First-principles data

With HSE06 hybrid DFT, we obtain for CuVO₂ (#194) (remark: doubtful: the result may owe much to the strain of another method's geometry) a theoretical energy gap of 0.00 eV.

With r2SCAN meta-GGA, we obtain for Ni₂WTiSi₂ (#11) (pressure: 7.5 GPa) an a-axis length of 6.019 Å, a lattice constant b of 3.585 Å, a lattice parameter c of 6.859 Å, a density ρ of 9.094 g/cc, an average nearest-neighbor distance of 2.343 Å and a min. W–1NN distance of 2.537 Å.